PBEsol + Boltzmann transport with a constant mean free path gives Cr$_5$B$_3$ (I4/mcm, no. 140) (r2SCAN structure) (remark: the same calculation in r2SCAN missed its lab check) a Hall carrier density at 295 K from the absolute value of the average Hall coefficient of 4.97 ×10²² cm⁻³ and a Hall mobility μ$_H$ at 295 K per nanometer of mean free path of 1.65 cm² V⁻¹ s⁻¹. RPBE//rev-vdW-DF2 predicts that an adlayer of Cp on Ni/Si-terminated NiSi(111) (1.16 nm² cell) (remark: not checked against measurements) has a ΔE$_f$ per adsorbate at 0.9 nm^-2 vs. CH$_4$(g) and H$_2$(g), mean of 5.93 eV, a ΔE$_f$ per adsorbate at 1.7 nm^-2 vs. CH$_4$(g) and H$_2$(g), mean of 6.01 eV, a ΔE$_f$ per adsorbate at 2.6 nm^-2 vs. CH$_4$(g) and H$_2$(g), mean of 6.07 eV and a ΔE$_f$ per adsorbate at 5.2 nm^-2 vs. CH$_4$(g) and H$_2$(g), mean of 7.36 eV. r²SCAN gives vacancy-assisted diffusion of substitutional Si on Al sites in wurtzite AlN (path: the lowest for long-range travel within one plane, charge -2) (remark: a rival form or path lies close; not checked against measurements) a migration volume (positive if pressure raises the barrier) of -4.0 Å³, a biaxial strain sensitivity of the activation energy for migration, (001) plane, tension positive of 92 meV/%, a minimum strain derivative of the migration barrier over orientations, uniaxial stress along [100] (tensile strain positive) of -17 meV/% and a max. dE_m/dε over orientations (uniaxial stress ∥ [100], tensile ε > 0) of 133 meV/%. RPBE predicts that C (Fd-3m) (in tension along [111], other stresses relaxed) has a true tensile stress at 1% strain of 11.0 GPa, a true tensile stress at 2.5% strain of 26.2 GPa, a true tensile stress at 5% strain of 47.6 GPa, a true tensile stress at 7.5% strain of 64.0 GPa, a true tensile stress at 10% strain of 75.0 GPa and a true tensile stress at 12.5% strain of 79.1 GPa. RPBE//rev-vdW-DF2 gives the reaction Mo(OH)* + H* → Mo* + H2O* on Mo/N-terminated β-Mo2N(001) (remark: this method puts whole depositions too far uphill) a reaction energy at infinite separation of the adsorbed species of 1.46 eV. r2SCAN+rVV10 predicts that Cl$_2$ adsorbed on Ru(0001) precovered with 1 ML H in fcc hollows (coverage 0.99 per nm², intact) (remark: at best metastable, as a reacted form is lower in r2SCAN+rVV10) has a distortion energy of the surface on adsorption of 0.00 eV, an adsorbate strain energy (distortion/interaction analysis) of 0.03 eV, a ΔE$_{int}$ of the deformed adsorbate and slab of -0.34 eV, a nonlocal correlation contribution to the adsorption energy (dispersion) of -0.17 eV, a change in zero-point vibrational energy on adsorption of 0.00 eV and a largest harmonic wavenumber of the adsorbed species of 412 cm^-1. r2SCAN+rVV10 gives H$_2$O on the fully Ge–Cl terminated Ge(111) surface (coverage 0.80 per nm², intact) a shortest adsorbate-surface H(ads)···Cl(surf) contact (non-bonded) of 2.75 angstrom and a maximum adsorption-induced O–H bond length change of 0.002 angstrom. HSE predicts that interstitial As (As$_{\mathrm{i}}$) in cubic Y$_2$O$_3$ (Ia$\bar{3}$, no. 206) has a shortest As–O bond length, q = +5 of 1.86 angstrom, a shortest As–O bond length, q = +3 of 1.78 angstrom, a shortest As–O bond length, q = +1 of 2.08 angstrom, a shortest As–O bond length, q = -1 of 1.95 angstrom and a shortest As–Y bond length, q = -3 of 2.52 angstrom.